First-principles data

A Cd-on-In substitution (Cd_{In}) in Ga5InS6 in P3m1, no. 156 (1/4 substitution) was studied in rVV10 (remark: doubtful), where its total magnetic moment per cell equals 0.331 μ_B and its maximum atom-resolved spin moment equals 0.023 μ_B.
Within PET-OMat-S (machine-learned potential), a (010) slab of Al3Ga2P3Sb2 in Imm2, no. 44 (film thickness 10.1 Å) is found to have a specific surface energy of 0.7 J/m2.
A Ga-on-Pt substitution (Ga_{Pt}) in PdPt4CrP in P4/mmm, no. 123 (1/16 substitution) was studied in PBEsol+DMFT, where its largest lasting magnetic moment of any d shell in the paramagnetic regime equals 4.008 μ_B and its largest equal-time local magnetic moment of any d shell equals 4.150 μ_B.
CdSbO2Cl in P21/m, no. 11 was studied in HSE06, where its calculated energy band gap equals 3.4 eV.